Calculated properties

| Compound | Symmetry | System | Theory | Result |
|---|---|---|---|---|
| α-GaN | - | As–Mg complex (As_N–Mg_Ga), charge 0, spin 1/2, about C3v symmetry, nucleus: Ga with 4 N at 1.93 to 2.00 Å, 4.88 Å from the atom with the most spin, mean of 3 alike | r2SCAN on HSE06 geometries | nuclear quadrupole coupling constant (NQCC) of gallium-69 11.4 MHz; N↑ − N↓ in the atom's Voronoi cell 0.004 electrons |
| beta-Ga2O3 | #12 | Bi-on-Ga substitution, charge +1, spin 1/2, on the Ga site with 6 O at a mean 2.00 Å, about Cs symmetry, nucleus: Ga with 4 O at 1.81 to 1.85 Å, 3.44 Å from the atom with the most spin, mean of 2 alike | HSE06 hybrid DFT | nuclear quadrupole coupling constant (NQCC) of gallium-69 -25.7 MHz; nuclear quadrupole coupling asymmetry η 0.77; N↑ − N↓ in the atom's Voronoi cell 0.004 electrons; PAW-sphere s spin population of the atom 0.001 electrons; spin-up minus spin-down p occupation in the atom's PAW sphere 0.001 electrons; integrated d spin density inside the atomic PAW sphere 0.002 electrons |